DFT results

compound, symmetry, method, formation energy [eV/atom]
Mg2PCl, P3m1, PET-MAD-S 1.6 (machine-learned potential), -1.27